RPBE on rescaled PBEsol geometries predicts that atomic sulfur adsorbed on the (111) surface of Cu (Fm-3m, No. 225) (unreconstructed vicinal (332) surface, close-packed B-type steps (triangular microfacet), terrace width 11.7 Å, one S atom per 7.6 Å of step length) (remark: not checked against measurements) has a terrace-to-step segregation energy (lowest-energy site on each, positive for enrichment at steps) of 0.14 eV, a change in step energy per unit length on moving S from the terrace to the step of -17 meV/Å, a log₁₀(θ_step/θ_terrace) for the most favorable step and terrace sites in the dilute Boltzmann limit at 25 °C of 2.3, a log₁₀(θ_step/θ_terrace) for the most favorable step and terrace sites in the dilute Boltzmann limit at 200 °C of 1.5 and a log₁₀(θ_step/θ_terrace) for the most favorable step and terrace sites in the dilute Boltzmann limit at 400 °C of 1.0. r2SCAN+rVV10 on rescaled PBEsol geometries gives adsorbed atomic F on the (0001) surface of Ru (P63/mmc) (unreconstructed, with the A step (close-packed, with a square microfacet), on the vicinal (01-19) surface with terraces 10.5 Å wide on average, between A and B steps in turn, one F per 8.1 Å of step) (remark: not checked against measurements) a terrace-to-step segregation energy (lowest-energy site on each, positive for enrichment at steps) of 0.53 eV, a change in step energy per unit length on moving F from the terrace to the step of -65 meV/Å, a log₁₀(θ_step/θ_terrace) for the most favorable step and terrace sites in the dilute Boltzmann limit at 25 °C of 8.9, a log₁₀(θ_step/θ_terrace) for the most favorable step and terrace sites in the dilute Boltzmann limit at 200 °C of 5.6 and a log₁₀(θ_step/θ_terrace) for the most favorable step and terrace sites in the dilute Boltzmann limit at 400 °C of 3.9.